{"formula": "Be20Ru2Mo", "sg": "Fd-3m", "xc": "DFT (r2SCAN)", "atomic volume [Å^3/atom]": 9.6}